Computed values

Within DFT (r2SCAN), Ru substitution for Mo at the (114)[1-10] symmetric tilt GB in C11b-type MoSi2 (one solute atom per 0.81 nm²) (remark: not checked against measurements; the host has moments that may be an artifact; the fracture surfaces are metastable) is found to have a Rice-Wang change in work of separation per solute atom, solute at its most stable site on either fracture surface (negative if embrittling) of -0.66 eV, an areal change in separation energy caused by the solute, for the most favorable site on either fracture surface of -0.13 J m-2 and a surface binding energy of the solute with respect to a substitutional site in bulk MoSi2, most stable site on either fracture surface, negative for binding of -1.73 eV. Within r2SCAN+rVV10//rev-vdW-DF2, the reaction Al(CH3)2* + ZrBr4* → Al(CH3)2Br* + ZrBr3* on Al-terminated D023-ZrAl3(110) (remark: this method puts whole depositions too far uphill) is found to have a reaction energy for separately adsorbed reactants and products of 0.42 eV. The band of the rock of CH3 bonded to Si (mixed with the antisymmetric Si-C stretch of CH3 bonded to Si; the 3rd highest in wavenumber of 3 such; 3 modes per cell) at the reacting site after the step SiMe3(NMe2) → SiMe3* + NMe2* on O-covered W(110) (2×1, 0.5 ML, threefold hollows) (1.1 nm² cell) was studied in rev-vdW-DF2 (remark: not checked against measurements; the product may have lower forms), where its IR intensity per cell with the field normal to the surface equals 0.9 km/mol. A Ti atom (bonded to 5 N at 2.02 to 2.14 Å and 1 H at 2.08 Å; bonded to the added H; in the electrode's outer plane) at H on O's site (2.0 Å into the amorphous SiO2 from the electrode's outer plane) in a stack of metal-insulator-metal stack (amorphous SiO2, TiN(001) electrodes, O excess of 1.7 atoms/nm²) was studied in DFT (r2SCAN) (remark: one small model of the interface), where its titanium net charge from Bader partitioning of the ground-state density equals 1.86 e.